Calculations on TiGeO4 in I-4m2 with RPA@r²SCAN yield a formation energy of -2.46 eV/atom. Calculations on BaAlSnH in P3m1 with LDA yield a volume of 22.8 Å³/atom. With HSE06, we obtain for tetragonal InGaAsBi in No. 115 a lowest optical phonon at the zone centre (negative if imaginary) of 31.64 cm⁻¹. Calculations on rhombohedral barium hexafluoroplatinate in No. 166 with PBEsol yield a bulk modulus of 54 GPa. Calculations on hexagonal CsAgTe in No. 187 with PET-OMAD-S (machine-learned potential) yield an elastic constant C44 of 10.04 GPa, a Poisson's ratio (Hill average) of 0.264, a longitudinal speed of sound in a polycrystal of 2.759 km/s, a transverse speed of sound in a polycrystal of 1.562 km/s and an elastic Debye temperature of 156.4 K. With PBEsol, we obtain for monoclinic Pb4Sn2SeSTe4 in No. 8 (remark: doubtful: the gap is so narrow that the bands may be inverted) a mean electron effective mass of 0.10 m_e. With PBEsol+U, we obtain for cubic manganese hexafluorotitanate in No. 225 (under uniaxial strain of +2% in the [111] direction, other dimensions fixed) a net magnetic moment of 0.62 μB/atom. Calculations on tetragonal NbWMo2Si8 in No. 123 with rev-vdW-DF2 yield a density of states within about 0.4 eV of the Fermi level of 0.207 states/eV per atom. With HSE06, we obtain for hexagonal TaNi5 in No. 189 (remark: without LO-TO splitting) a highest zone-center phonon frequency of 293 cm-1. With HSE06, we obtain for monoclinic Cu3InFe2S6 in No. 5 (remark: not the ground state; doubtful: it includes the strain energy of another functional's geometry) a formation energy of -0.52 eV/atom. Calculations on triclinic TaN2F4 in No. 2 with rVV10 (remark: doubtful: the cell's symmetry or starting geometry may have kept it from a lower structure) yield a density of 4.021 g/cm³, a mean distance to the nearest neighbour of 1.726 Å, a lattice constant a of 3.442 Å, a lattice constant b of 4.609 Å, a lattice constant c of 7.432 Å and a mean distance from the Ta site to its 6 nearest neighbours of 2.029 Å. Calculations on cubic Rb2NaCaF6 in No. 225 (at a pressure of 6 GPa) with HSE12s yield a density of states within about 0.2 eV of the Fermi level of 1.401 states/eV per atom.